DFT results

According to MACE-MPA-0+D3(BJ) (machine-learned potential), InAlS3 [R32] has a second-order elastic constant C44 of 27.58 GPa, a ν (Hill average) of 0.344, a longitudinal acoustic velocity (polycrystalline average) of 5.776 km/s, a shear sound speed (polycrystalline) of 2.820 km/s and a Debye temperature from elastic wave velocities of 351.0 K.